{"compound": "aqueous cleavage of the Si-Si bond of SiF-Si across the dimer of a nine-atom cage cut from Si(100) and capped with H (a cluster model of silicon) by F⁻", "system": "3 added explicit waters, c(etchant) = 1 mol/L, along the associative path", "method": "ωB97M-V/SMD//B3LYP-D4", "remark": "this method missed its lab check", "Δ‡G at 25 °C (greatest increase from the reactants or any preceding local minimum) [kJ/mol]": 40.2, "log10 of the per-bond transition state theory rate in s⁻¹ at 25 °C in 1 M etchant": 5.8, "Eyring log(k2/M⁻¹ s⁻¹) per bond at 25 °C and infinite dilution": 5.8}
{"compound": "the gas-phase reaction AsH3 + NH3 → AsH2(NH2) + H2", "method": "ωB97M(2)//PBE0-D3(BJ)", "remark": "not checked against measurements", "molar enthalpy of reaction, Δ_rH_m, at 298 K [kJ/mol]": 54.6}